DFT results

1. monoclinic strontium indium bismuth phosphide Sr2InBiP in P21/m: HSE06 calculated bandgap energy 0.00 eV
2. tetragonal CaMg8Rh4 intermetallic in I4/mmm: r2SCAN intensity reflection coefficient at 450 nm 46 %, intensity reflection coefficient at 550 nm 55 %, intensity reflection coefficient at 633 nm 57 %, intensity reflection coefficient at 650 nm 58 %
3. monoclinic C8H9F2N3O4 in P21: r²SCAN+SOC VB spin splitting 0.00 meV, spin splitting of the conduction band 0.00 meV
4. rhombohedral SrAm2(PO4)2 in R-3m: r2SCAN hull distance 26 meV/atom, cohesive energy 5.75 eV per atom, mass per unit volume 7.53 g/cm³, formation enthalpy with spin-orbit coupling -2.957 eV per atom
5. tetragonal Ag3ZnGa12 intermetallic in P4/mmm: r2SCAN mass per unit volume 7.29 g/cm³
6. InVBr2F in P4/mmm: r²SCAN+U Bader volume averaged over In sites 28.2 Å³, Bader volume averaged over V sites 11.8 Å³, Bader volume averaged over Br sites 31.9 Å³, Bader volume averaged over F sites 15.2 Å³
7. Na3Sr2EuSb2As in Amm2: r²SCAN+rVV10 valence band effective density of states Nv at 300 K 3.4e+20 cm⁻³, energy offset ΔE to the next same-spin valence band 0.00 eV, separation of the valence-band edges of the two spin channels 1.01 eV
8. tetragonal NiIr3Zn4 intermetallic in I4/mmm: r2SCAN Bader volume averaged over Ni sites 11.9 Å³, Bader volume averaged over Ir sites 17.8 Å³, Bader volume averaged over Zn sites 9.9 Å³